Calculated properties

a-SiO2 functionalized with OH at 4.1 groups/nm², C atom (in C6H16HfN2; bonded to 3 H and C; one of 2 alike) of the adsorbed product of the step O-H* + O-Hf(NEtMe)3* → (O)2Hf(NEtMe)2* + HNEtMe (earlier: Hf(NEtMe)4 binds at O-H and loses NEtMe as HNEtMe), coverage 0.69 per nm²
functional: r²SCAN ΔSCF on r²SCAN+rVV10 geometries
remark: its lab check passed, but had no case like this; one small patch, and a learned potential made the glass; the surface is metastable, as it has a lower form; the product may have lower forms
C 1s core-electron binding energy (CEBE) from the adsorbate-free substrate's vacuum level on a scale anchored to one measured line: 289.82 eV

4H-SiC(0001):H (one H on every first-layer Si), surface Si atom (bonded to H and 3 C; level with the surface's top heavy atom; one of 12 alike)
functional: r²SCAN on r²SCAN+rVV10 geometries
ground-state partial charge on Si from Bader analysis: 2.72 e
Bader charge of Si with the core hole (hole charge included): 1.69 e